SSc2Se2 (Fddd) by r2SCAN+rVV10 => magnetic moment 0.00 Bohr magnetons per atom
Hf3N2Pb2 (R-3m) by DFT-r2SCAN => magnetic moment 0.00 Bohr magnetons per atom
Cs2InAlF6 (Fm-3m) by DFT-HSE06 => magnetic moment 0.00 Bohr magnetons per atom
GeLi2Mg2Te (R-3m) by r2SCAN+rVV10 => magnetic moment 0.00 Bohr magnetons per atom
Ni18Ta8Zr (I4/mmm) by DFT-r2SCAN => magnetic moment 0.00 Bohr magnetons per atom
ISb (C2/m) by r2SCAN+rVV10 => magnetic moment 0.00 Bohr magnetons per atom
Bi3Ca5 (P6_3/mcm) by r2SCAN+rVV10 => magnetic moment 0.12 Bohr magnetons per atom
BiP5 (R3) by DFT-r2SCAN => magnetic moment 0.00 Bohr magnetons per atom
K3Ba2La3Pt4Zn4C12 (P3m1) by r2SCAN+rVV10 => magnetic moment 0.00 Bohr magnetons per atom
Li2O13Ti6 (C2/m) by DFT-r2SCAN => magnetic moment 0.00 Bohr magnetons per atom
Bi3Cu7Sn6 (R-3m) by DFT-r2SCAN => magnetic moment 0.00 Bohr magnetons per atom
HfZr2O6 (P42/mnm) by DFT-HSE06 => magnetic moment 0.00 Bohr magnetons per atom
Cl2CsTbTe (Pnma) by HSEsol (remark: 4f moments left out) => magnetic moment 0.00 Bohr magnetons per atom
B8Tl2Y5 (R-3m) by r2SCAN+rVV10 => magnetic moment 0.00 Bohr magnetons per atom
CdIn2GeN4 (Pmn21) by DFT-HSE06 => magnetic moment 0.00 Bohr magnetons per atom
BiAsO4 (P21/m) by DFT-HSE06 => magnetic moment 0.00 Bohr magnetons per atom